First-principles data

With HSE06, we obtain for a (112̄0)-oriented surface of Zn₂Al₃ in P3̄m1, trigonal (9.8 Å film) a calculated band gap of 0.0 eV.

Calculations on SrCaLa₂Ag₂Te₆ in Pm, monoclinic with r²SCAN yield a calculated band gap of 1.1 eV.

With sX-LDA, we obtain for a (112̄0)-oriented surface of Li₂BaCaP₂ in P3̄m1, trigonal (11.0 Å film) a calculated band gap of 1.3 eV.

Measurements on bulk Y2O3 (Ia-3) find a band gap of 5.6 eV (approximate value). Calculations on a (001)-oriented surface of Gd2S3-type yttrium oxide (6.4 Å film) with HSE06 yield a calculated band gap of 5.0 eV.

In the lab, bulk NbTe2 (phase not stated) shows a band gap of 0 eV (metallic, no gap). Calculations on a sheet of 1T-NbTe2 in P-3m1 (2 layers) with HISS yield a calculated band gap of 0.0 eV.

With PBEsol, we obtain for a (110)-oriented surface of InSn₂Se₄ in I4̄2d, tetragonal (3.5 Å film) a calculated band gap of 0.0 eV.

With HISS, we obtain for YIr₄Ga₆ in I4̄2m, tetragonal a calculated band gap of 0.0 eV.

With HSEsol, we obtain for double perovskite Ca₂NiWO₆ a calculated band gap of 4.0 eV.